Computed values

We ran r²SCAN+rVV10 on a bilayer of H-MoSTe (Te-Mo-S from the bottom) on WSe2 with its upper layer shifted 5/6 of the cell's long diagonal from AbA AcA stacking (sites lettered from the bottom, anions in capitals, strained to a common lattice, AbA BaB is at 1/3) (remark: not checked against measurements) and found that its energy relative to AbA BaB stacking is 54.12 meV per unit cell, its interlayer spacing between the facing atomic planes is 3.837 Å and its electrostatic potential step (vacuum above minus below) is -1461.4 mV.